Computed values

compound & space group & case & method & remark & E$_{vac}$ − E$_{CBM}$ [eV] \\
\hline
LaRuSbO$_6$ & P312 & (11-20) face, thickness t = 7.9 Å & DFT (r2SCAN) & - & 4.95 \\
LaHCl2 & R3m & sheet, 1 layer & mTASK & - & 2.34 \\
NaO$_2$Br & P2$_1$/c & (010) face, thickness t = 11.3 Å & hybrid DFT (HSE06) & - & 1.74 \\
TlHCl2 & P21/m & sheet, 1 layer & r2SCAN+rVV10 & - & 3.36 \\
CoRhF6 & R-3 & (11-20) surface, 12.4 Å film & HISS & doubtful: this k-mesh is coarse for a metal & 7.85 \\
ordered In$_{0.25}$Al$_{0.75}$P$_{0.5}$As$_{0.5}$ & Cm & (010) face, thickness t = 6.0 Å & DFT (PBEsol) & - & 5.03 \\
HfS2 & R-3m & sheet, 4 layers & DFT-LDA & - & 5.50 \\
AgHgSI & P2$_1$2$_1$2$_1$ & (010) face, thickness t = 3.8 Å & DFT-LDA & - & 3.96 \\